Computed values

formula & space group & case & theory & remark & result & experiment \\
\hline
zinc-blende GaN & F-43m & - & GGA-PBEsol & - & average ε$_∞$ 5.963 & electronic permittivity 5.35 (zinc blende, single crystal, 300 K) \\
1T-titanium diselenide & - & - & PBE+D3(BJ) & - & wavenumber of the lowest-lying optical phonon at the Brillouin zone centre (negative if imaginary) 140.1 cm-1 & - \\
GaAl$_7$P$_8$ & Pm & -2% [010] uniaxial strain & GFN1-xTB (tight binding) & - & atomic volume 21 Å³/atom & - \\
SiGe$_3$ & P$\bar{4}$m2 & - & DFT-LDA & - & computed band gap E$_g$ 0.4 eV & - \\
YScN2 & P4/mmm & - & GGA-PBE & without LO-TO splitting & maximum zone-center phonon frequency (no LO-TO splitting) 512 cm-1 & - \\
Zr$_5$CN$_4$ & R$\bar{3}$m & - & PET-MAD-S 1.6 (machine-learned potential) & - & bulk modulus K 214 GPa & - \\
Al$_2$B$_4$N$_5$P & Cm & under an applied pressure of 1.5 GPa & r2SCAN+rVV10 & - & atomic volume 12 Å³/atom & - \\
TiMoVN3 & Imm2 & - & PET-OMat-S (machine-learned potential) & - & atomic volume 10 Å³/atom & - \\